r²SCAN+rVV10 gives Ba2Si5N8 (space group Pmn2_1) an energy of formation of -1.45 eV per atom.
DFT-r2SCAN gives Mn5Co6Ga (space group Cmmm) an energy of formation of -0.15 eV per atom.
DFT-r2SCAN predicts that BiMgO3 (space group R3) has an energy of formation of -1.78 eV per atom.
vdW-DF-cx gives SbTe2Se6 (space group C2/m) an energy of formation of -0.06 eV per atom.
r²SCAN+rVV10 predicts that Ca2TeCl2 (space group P-3m1) has an energy of formation of -2.42 eV per atom.
DFT-r2SCAN gives Tc5Si (space group C2/m) an energy of formation of -0.18 eV per atom.
DFT-PBEsol predicts that Ti5Sn3O (space group P63/mcm) has an energy of formation of -0.94 eV per atom.
DFT-r2SCAN gives orthorhombic perovskite LaInO3 an energy of formation of -2.81 eV per atom.